RPBE//rev-vdW-DF2 run on the reaction Ti(CH3CH(CH3)O)(NH)* → Ti(NH)* + CH3CH(CH3)O* on N/Ti-terminated TiN(100) finished: activation energy (Ea) relative to the adsorbed reactant state = 2.26 eV
binary-encounter-Bethe (BEB) theory on Hartree-Fock orbitals with an ωB97M-V threshold run on gaseous HfCl3I, name: trichloroiodohafnium (remark: not checked against measurements; Hartree-Fock's electronic state may differ from DFT's) finished: electron collisional ionisation rate coefficient in a Maxwellian plasma with kT_e = 2 eV = 4.3e-16 m³/s, electron collisional ionisation rate coefficient in a Maxwellian plasma with kT_e = 3 eV = 3.8e-15 m³/s, electron collisional ionisation rate coefficient in a Maxwellian plasma with kT_e = 5 eV = 2.5e-14 m³/s, electron collisional ionisation rate coefficient in a Maxwellian plasma with kT_e = 10 eV = 1.3e-13 m³/s